TlCuHfSe3 [Cmcm, orthorhombic], Cd-on-Tl substitution, with 25% cadmium by DFT-PBEsol (remark: doubtful) => total spin moment per cell 0.480 μB, largest single-site spin moment (m_max) 0.120 μB
GdBiO3 [Cm], N substituting for O (site 4 of 4), 8.33% N by DFT-PBEsol => total spin moment per cell 29 μB, largest single-site spin moment (m_max) 6.845 μB
Mg3MnO4 [Pmmm, orthorhombic], N-on-O substitution (site 1 of 3), 1 in every 16 substituted by DFT (r2SCAN) (remark: doubtful) => total spin moment per cell 0.000 μB, largest single-site spin moment (m_max) 4.415 μB
actinium oxybromide [P4/nmm, tetragonal], Se-on-Br substitution, with 25% selenium by DFT (r2SCAN) => total spin moment per cell 1 μB, largest single-site spin moment (m_max) 0.653 μB
Cs2AgNbSe4 [Fddd, orthorhombic], Ti-on-Nb substitution, 1 in every 4 substituted by DFT (r2SCAN) (remark: doubtful) => total spin moment per cell 0.999 μB
K2Li2ZrTe4 [C222], Sc substituting for Zr, 1 in 4 by DFT (LDA) (remark: doubtful) => total spin moment per cell 0.000 μB, largest single-site spin moment (m_max) 0.000 μB
K2Li2SSe [P4mm, tetragonal], neutral vacant K site (14-fold site), simulation box of 24 atoms by DFT (r2SCAN) (remark: doubtful) => total spin moment per cell 0.943 μB
In3Ga4P5As2 [Cm], neutral F interstitial, 42-atom cell by DFT (r2SCAN) (remark: doubtful) => total spin moment per cell 0.332 μB, largest single-site spin moment (m_max) 0.057 μB
MgCu2O4 [Imma, orthorhombic], N-on-O substitution (next to 2 Cu and 2 Mg), with 6.25% nitrogen by HISS (remark: doubtful) => total spin moment per cell 9.003 μB
La3Y2LuO9 [P3m1, trigonal], N-on-O substitution (next to 2 La, 1 Lu and 1 Y), with 11.1% nitrogen by DFT (r2SCAN) => total spin moment per cell 1 μB, largest single-site spin moment (m_max) 0.755 μB
Ca3AsP2 [P-62m, hexagonal], Si-on-As substitution, 1 in every 6 substituted by DFT (LDA) (remark: doubtful) => total spin moment per cell 0.000 μB, largest single-site spin moment (m_max) 0.000 μB
CaNi2P2O8 [R-3], Ba substituting for Ca, 1 in 4 by DFT-PBEsol => total spin moment per cell 0.000 μB, largest single-site spin moment (m_max) 1.569 μB
CrAuSe4 [P2/m, monoclinic], Nb-on-Cr substitution, 1 in every 4 substituted by r2SCAN+rVV10 => total spin moment per cell 1 μB, largest single-site spin moment (m_max) 3.011 μB
Ca4IrO6 [R-3c, rhombohedral], Sb-on-Ir substitution, 1 in every 4 substituted by DFT (r2SCAN) => total spin moment per cell 2 μB, largest single-site spin moment (m_max) 0.517 μB
BaFe2B2O7 [R32, rhombohedral], Ru-on-Fe substitution, 1 in every 6 substituted by MGGAC (remark: not the ground state) => total spin moment per cell 26 μB, largest single-site spin moment (m_max) 4.170 μB
Mg2SiTe4 [I-42m, tetragonal], Bi-on-Si substitution, 1 in every 8 substituted by rev-vdW-DF2 => total spin moment per cell 0.998 μB, largest single-site spin moment (m_max) 0.101 μB
In3GaSe4 [P-6m2, hexagonal], P-on-Se substitution (site 1 of 4), 1 in every 24 substituted by r2SCAN+D4 (remark: doubtful) => total spin moment per cell 0.125 μB, largest single-site spin moment (m_max) 0.039 μB
chalcopyrite cadmium germanium arsenide, Fe-on-Cd substitution, 1 in every 8 substituted by vdW-DF2 => total spin moment per cell 3.922 μB, largest single-site spin moment (m_max) 2.961 μB
In3Al5N8 [Cm, monoclinic], Pb-on-Al substitution (site 4 of 5), 1 in every 10 substituted by rSCAN (remark: doubtful: the moment doesn't fit the electron count, so bands are partly filled on this k-mesh) => total spin moment per cell 0.889 μB, largest single-site spin moment (m_max) 0.192 μB
low-pressure magnesium boron nitride, Mo-on-Mg substitution (4-fold site), 1 in every 24 substituted by r2SCAN+rVV10 => total spin moment per cell 2 μB
CsNaPb2Br6 [R3, rhombohedral], neutral vacant Pb site (site 2 of 2), simulation box of 40 atoms by mTASK (remark: doubtful: the moment doesn't fit the electron count, so bands are partly filled on this k-mesh) => total spin moment per cell 1.001 μB, largest single-site spin moment (m_max) 0.100 μB
W3MoS5Te3 [Cm, monoclinic], neutral antisite Mo on the Te sublattice (site 3 of 3), simulation box of 24 atoms by r2SCAN+D3(BJ)-ATM => total spin moment per cell 2 μB, largest single-site spin moment (m_max) 1.806 μB
Ba4SeTe3 [Cmmm, orthorhombic], P-on-Se substitution, 1 in every 4 substituted by optB86b-vdW => total spin moment per cell 0.999 μB, largest single-site spin moment (m_max) 0.268 μB
SrZnOTe [P6_3mc, hexagonal], neutral vacant Sr site, simulation box of 32 atoms by DFT (r2SCAN) (remark: doubtful) => total spin moment per cell 0.222 μB, largest single-site spin moment (m_max) 0.056 μB
triclinic copper(II) tungstate [P-1, triclinic], Cr-on-W substitution, 1 in every 4 substituted by DFT (r2SCAN) (remark: not the ground state) => total spin moment per cell 4 μB, largest single-site spin moment (m_max) 0.709 μB
PbFCl-type cerium oxychloride, neutral Li interstitial, simulation box of 24 atoms by hybrid DFT (HSE06) => total spin moment per cell 8.702 μB, largest single-site spin moment (m_max) 1.027 μB
hexagonal gadolinium(III) oxide, Se-on-O substitution (4-fold site), 1 in every 18 substituted by DFT (r2SCAN) => total spin moment per cell 84 μB, largest single-site spin moment (m_max) 6.933 μB
Ga3Al4BN8 [Cm, monoclinic], Pb-on-Ga substitution (site 2 of 2), 1 in every 12 substituted by SCAN+rVV10 => total spin moment per cell 0.998 μB, largest single-site spin moment (m_max) 0.236 μB
α-strontium metasilicate [C2/c, monoclinic], B-on-Si substitution (site 1 of 2), 1 in every 6 substituted by DFT-PBEsol => total spin moment per cell 1 μB, largest single-site spin moment (m_max) 0.332 μB
orthorhombic strontium zirconium oxide [Pnma, orthorhombic], Ta-on-Zr substitution, 1 in every 8 substituted by r2SCAN+D3(BJ) (remark: doubtful) => total spin moment per cell 0.259 μB, largest single-site spin moment (m_max) 0.052 μB
pyrochlore Y2V2O7, Mo-on-Y substitution, 1 in every 8 substituted by HSE12s => total spin moment per cell 11 μB, largest single-site spin moment (m_max) 1.593 μB
HfNbMnCo [F-43m], neutral Hf-on-Mn antisite, 32-atom cell by hybrid DFT (HSE06) => total spin moment per cell 12.08 μB, largest single-site spin moment (m_max) 1.771 μB